Simulation summary

| Crystal | Symmetry | Method | Result |
|---|---|---|---|
| Ca2Cu3Ga2 | C2/m | DFT (r2SCAN) | elastic tensor component C11 97.8 GPa; elastic tensor component C12 37.4 GPa; elastic tensor component C13 22.0 GPa; elastic tensor component C22 107 GPa; elastic tensor component C23 53.0 GPa; elastic tensor component C33 130 GPa |
| alpha-Li3CrF6 | - | r²SCAN+U | elastic tensor component C44 41.0 GPa; elastic tensor component C55 28.9 GPa; elastic tensor component C66 32.4 GPa |
| C4H8N2O6U | C2/c | r²SCAN+rVV10 | elastic tensor component C46 -2.9 GPa |
| Dy2CuGe4O12 | P-1 | DFT (r2SCAN) | elastic tensor component C45 -12.3 GPa; elastic tensor component C46 3.3 GPa; elastic tensor component C56 -1.4 GPa |
| CsPrHgSe3 | Cmcm | r²SCAN+rVV10 | elastic tensor component C44 9.1 GPa; elastic tensor component C55 19.2 GPa; elastic tensor component C66 16.6 GPa |
| Ba2Co2Ge2C | P-1 | DFT (r2SCAN) | elastic tensor component C24 5.4 GPa; elastic tensor component C25 1.6 GPa; elastic tensor component C26 -6.5 GPa; elastic tensor component C34 5.4 GPa; elastic tensor component C35 -1.2 GPa; elastic tensor component C36 3.9 GPa |
| ordered HgGe0.5Si0.5P2 | I-4 | DFT (r2SCAN) | elastic tensor component C11 120 GPa; elastic tensor component C12 58.0 GPa; elastic tensor component C13 62.3 GPa; elastic tensor component C33 112 GPa; elastic tensor component C44 56.9 GPa; elastic tensor component C66 57.3 GPa |
| ordered MgW0.5Mo0.5O3 | P21/c | r²SCAN+U | elastic tensor component C11 301 GPa; elastic tensor component C12 158 GPa; elastic tensor component C13 109 GPa; elastic tensor component C22 358 GPa; elastic tensor component C23 118 GPa; elastic tensor component C33 311 GPa |